Q: What does DFT-r2SCAN give for an In atom (bonded to 4 O and 1 H; to 5 O without the defect; 1.98 Å from the defect) at an O vacancy holding two H (charge 0; as two H on metals; the missing O was bonded to 2 In and 1 Ga; nearest metals Ga at 1.7 Å, In at 2.0 Å, In at 2.4 Å, Ga at 3.3 Å and Zn at 3.8 Å) in underdense amorphous InGaZnO₄ of density 4.75 g/cm³ (remark: such values missed their lab check, which had only other elements; a learned potential made the glass)?
A: The C_Q (e²qQ/h) of ¹¹⁵In is -131 MHz and the EFG asymmetry parameter η is 0.50.